Computed values

LDA predicts that Al₂CTe [P4̄m2] has a density of states within about 0.4 eV of the Fermi energy of 0.191 states/eV per atom. PBEsol gives LuSc₂Co₃C₆ [C2] a density of states within about 0.4 eV of the Fermi energy of 0.432 states/eV per atom, a G_VRH of 106.2 GPa, a VRH Young's modulus of 269.6 GPa, a max. Γ phonon freq. (computed cell) of 1360 cm⁻¹, a ΔE_mix vs. Amm2 ScCoC₂ and Amm2 LuCoC₂ of 6.708 meV atom⁻¹ and a ν_VRH of 0.269. HSE06 gives Ge₇Sb [R3m] (remark: doubtful) a density of states within about 0.4 eV of the Fermi energy of 0.301 states/eV per atom. OFR2 predicts that fluorite-type AuIn₂ has a density of states within about 0.4 eV of the Fermi energy of 0.337 states/eV per atom. HSE06 gives CuAuIn4 [P4/mmm] a density of states within about 0.4 eV of the Fermi energy of 0.282 states/eV per atom. PBEsol predicts that MgIn₃O [Pm3̄m] has a density of states within about 0.4 eV of the Fermi energy of 0.472 states/eV per atom and a max. Γ phonon freq. (computed cell) of 246.1 cm⁻¹. OFR2 gives GaAl₅N₅As [Cm] a density of states within about 0.4 eV of the Fermi energy of 0.062 states/eV per atom. WC gives HfAgGa [Amm2] a density of states within about 0.4 eV of the Fermi energy of 0.547 states/eV per atom. vdW-DF3-opt2 gives W₃Zn₂CdAl₆ [Fmmm] a density of states within about 0.4 eV of the Fermi energy of 0.139 states/eV per atom. PBEsol gives Bi8PdRh3 [C2/m] (remark: doubtful) a density of states within about 0.4 eV of the Fermi energy of 0.492 states/eV per atom. rev-vdW-DF2 predicts that ordered Si₀.₅Sn₀.₅ [I2₁3] has a density of states within about 0.4 eV of the Fermi energy of 0.399 states/eV per atom. WC gives Ti₂PtNiSi₂ [Pmn2₁] (on the lattice of Ti2PtPdSi2) (remark: doubtful: the average over energy may be far from the value at the Fermi level itself, and can even change the other way) a density of states within about 0.4 eV of the Fermi energy of 0.548 states/eV per atom.